First-principles data

According to HSE06, BiVMoO₇ in P2₁, No. 4 has a calculated band gap of 2.36 eV.